Al5GaSe6 [Cm, no. 8] / rev-vdW-DF2 / E_form: -0.7 eV/atom
NbVMo2 [Fm-3m] / GGA-PBEsol / E_form: -0.1 eV/atom
Fe4Ge [I4/m, no. 87] / GGA-PBEsol / E_form: -0.1 eV/atom
Mn2CoBi3S6 [C2/m] / optB86b-vdW (remark: doubtful: it includes the strain energy of another functional's geometry) / E_form: -0.5 eV/atom
As2La5SSc [Cm, no. 8] / SevenNet-l3i5 (machine-learned potential) (remark: doubtful: it relaxed to a cell whose proportions differ from the given one's by over 8%) / E_form: -1.1 eV/atom
Hg3O8Sr4Zn [R-3m, no. 166] / HSE / E_form: -1.8 eV/atom
wollastonite-type calcium metagermanate / WC (remark: doubtful: it includes the strain energy of another functional's geometry) / E_form: -2.3 eV/atom; vs experimental value: formation enthalpy = -1285.3 kJ/mol (triclinic, 298 K)
AgY5 [P4/mmm, no. 123] / GGA-PBEsol / E_form: -0.1 eV/atom
H2PdZr2 [I4/mmm, no. 139] / HSE (remark: doubtful: it includes the strain energy of another functional's geometry) / E_form: -0.6 eV/atom
Pb6S2TeSe3 [Cm] / GGA-PBEsol / E_form: -0.5 eV/atom
AgPd [P-6m2, no. 187] / r²SCAN / E_form: -0.1 eV/atom
Be2HgS6Zn3 [C2, no. 5] / HSE / E_form: -0.9 eV/atom
Al4Ir3Rh [I4/mmm, no. 139] / SCAN+rVV10 (remark: doubtful: it includes the strain energy of another functional's geometry) / E_form: -1.2 eV/atom
As2Sc3Se [C2/c, no. 15] / TM (remark: doubtful: it includes the strain energy of another functional's geometry) / E_form: -1.6 eV/atom
CoIr6Ru5 [Immm, no. 71] / optPBE-vdW (remark: doubtful: it includes the strain energy of another functional's geometry) / E_form: 0.0 eV/atom
Cu4PdPt5 [P4/mmm, no. 123] / r2SCAN+SOC (remark: doubtful: it includes the strain energy of another functional's geometry) / E_form: -0.1 eV/atom
AlAuCa [P4/nmm, no. 129] / r2SCAN+SOC / E_form: -0.7 eV/atom
Fe2Co3Ni4 [C2/m] / TM (remark: doubtful: it includes the strain energy of another functional's geometry) / E_form: 0.0 eV/atom
Ag4Se5Sn2 [R-3m, no. 166] / PET-MAD-S 1.6 (machine-learned potential) / E_form: -0.2 eV/atom
HfZr3Ti4N8 [R3m] / MS-B86bl (remark: doubtful: it includes the strain energy of another functional's geometry) / E_form: -1.6 eV/atom
AlCuPt2 [I4/mmm, no. 139] / SOGGA / E_form: -0.7 eV/atom
orthorhombic palladium disulfide, sheet, 1-layer-thick film / rev-vdW-DF2 / E_form: -0.3 eV/atom
HgIrLa2Rh2 [C2/m, no. 12] / optB88-vdW (remark: doubtful: it includes the strain energy of another functional's geometry) / E_form: -0.7 eV/atom
Bi2MgNi2Zr [I-42d, no. 122] / r²SCAN / E_form: -0.4 eV/atom
Li3PTe4 [Pmn21] / r²SCAN / E_form: -0.6 eV/atom
Pt7V [I4/mmm, no. 139] / LDA (remark: doubtful: it includes the strain energy of another functional's geometry) / E_form: -0.3 eV/atom
Al8Nb3 [C2/m, no. 12] / r²SCAN / E_form: -0.4 eV/atom
AgBa2CuLa2O8 [Amm2, no. 38] / SevenNet-l3i5 (machine-learned potential) / E_form: -2.1 eV/atom
Ga2Rh3S2 [R-3m, no. 166] / rev-vdW-DF2 / E_form: -0.5 eV/atom
ordered Sc0.4In0.6N [R3m, no. 160] / r²SCAN / E_form: -0.8 eV/atom
C4HfSi2Ta [P3m1, no. 156] / PET-OMat-S (machine-learned potential) / E_form: -0.1 eV/atom
FeO3Pt [Cmmm, no. 65] / r2SCAN-L (remark: doubtful: it includes the strain energy of another functional's geometry) / E_form: -0.9 eV/atom